Calculations on the [TeO3]²⁻ dianion in the aqueous phase (trigonal-pyramidal geometry, singlet state) with B3LYP-D4/C-PCM with no outer waters yield a highest harmonic wavenumber of 694 cm-1.

With B3LYP-D4/C-PCM with no outer waters, we obtain for [Ag(NO3)(OH)]- in aqueous media (linear, singlet, ligand bound by 1 O; ligand, in any protonation state: nitrate) a highest harmonic wavenumber of 3797 cm-1.

Calculations on the [Ce(C2H6O7P2)(OH)(H2O)5]⁺ cation in water (dodecahedral, singlet, ligand bound by 2 phosphoryl O, protonated at alcohol O and phosphoryl O ×2; ligand, in any protonation state: 1-hydroxyethane-1,1-diphosphonate) with B3LYP-D4/C-PCM with no outer waters yield a highest harmonic wavenumber of 3826 cm-1.

With B3LYP-D4/C-PCM with no outer waters, we obtain for aqueous [WO3(C6H5O)(OH)]²⁻ (distorted trigonal bipyramidal, singlet, ligand bound by 1 phenolic O; ligand, in any protonation state: phenolate) a highest harmonic wavenumber of 3754 cm-1.

Calculations on aqueous [Ti(NH3)(H2O)6]⁴⁺ (capped trigonal prismatic, singlet) with B3LYP-D4/C-PCM with no outer waters yield a highest harmonic wavenumber of 3763 cm-1.

Calculations on aqueous C4H5O5⁻ (singlet, protonated at alcohol O and carboxyl O; ligand, in any protonation state: L-malate) with B3LYP-D4/C-PCM with no outer waters yield a highest harmonic wavenumber of 3693 cm-1.

Calculations on aqueous [TaO(C6H8N3O2)(OH)2] (distorted octahedral, singlet, ligand bound by 1 amine N, 1 carboxyl O and 1 ring N, protonated at ring N; ligand, in any protonation state: L-histidinate) with B3LYP-D4/C-PCM with no outer waters yield a highest harmonic wavenumber of 3820 cm-1.

Calculations on aqueous-phase [Ta(C6H5O3)(OH)4] (distorted octahedral, singlet, ligand bound by 1 carbonyl O and 1 phenolic O; ligand, in any protonation state: maltolate) with B3LYP-D4/C-PCM with no outer waters yield a highest harmonic wavenumber of 3831 cm-1.

Calculations on the [RuBr2(H2O)4]⁺ cation in water (S = 1/2 state in an octahedral environment) with B3LYP-D4/C-PCM with no outer waters yield a highest harmonic wavenumber of 3791 cm-1.

With B3LYP-D4/C-PCM with no outer waters, we obtain for aqueous-phase [Pb(C2H3O2)2(H2O)] (roughly square pyramidal, singlet, ligand bound by 4 carboxyl O; ligand, in any protonation state: acetate) a highest harmonic wavenumber of 3831 cm-1.

Calculations on aqueous [V(NH2OH)(H2O)5]³⁺ (octahedral, triplet, ligand bound by 1 O on N, protonated at amine N; ligand, in any protonation state: hydroxylamine) with B3LYP-D4/C-PCM with no outer waters yield a highest harmonic wavenumber of 3810 cm-1.

With B3LYP-D4/C-PCM with no outer waters, we obtain for the aqueous species La(C2H7O7P2)(H2O)7²⁺ (capped square antiprismatic, singlet, ligand bound by 2 phosphoryl O, protonated at alcohol O and phosphoryl O ×3; ligand, in any protonation state: 1-hydroxyethane-1,1-diphosphonate) a highest harmonic wavenumber of 3841 cm-1.